DFT results

Within BLYP, the point defect Se_{Si}⁰ (next to 2 Se and 2 Si) in a sheet of Si₂Se (24 atoms/cell) (remark: doubtful) is found to have an electron affinity of 4.42 eV. The (100) surface of IrSbS [Pca21] (9.0 Å film) was studied in HISS, where its calculated band gap equals 1.01 eV. BaMgAuSi₂ [F222] was studied in MS2, where its density of states within about 0.4 eV of the Fermi level equals 0.290 states/eV per atom. Within DFT-PBEsol, AlB2-type VB₂(101̄1) [P6/mmm] (3.9 Å slab) is found to have a work function of 4.89 eV. Experiment gives VB2 (P6/mmm) a work function of 3.95 eV (thermionic constant term, thermionic emission). The point defect O_{P} (next to 1 Nb and 5 Ta) in ordered Ta₀.₅Nb₀.₅P [Pc] (1 out of 16) was studied in r2SCAN+D3(BJ)-ATM (remark: doubtful: it includes the strain energy of another functional's geometry), where its substitution energy equals -0.09 eV. Hf₂Mn₃Ge [R3̄m] was studied in DFT-PBEsol, where its lattice constant a equals 4.884 Å and its lattice constant c equals 12.24 Å. Within MS1, Sc3Se2S2 [P-1] is found to have a density of states within about 0.4 eV of the Fermi level of 0.290 states/eV per atom. Within HISS+SOC, a nanosheet of GaBNP [C2/m] (2 monolayers) (remark: doubtful: the k-points may have missed a band edge, or a crossing of bands) is found to have an ionization energy of 6.25 eV.